* (21-30) GB in Ru (configuration 2) with interstitial S at site 1: PET-MAD (a learned potential) energy of segregation per defect -1.42 eV, grain-boundary energy γGB 0.869 J/m2, excess volume ΔV/A 0.593 Å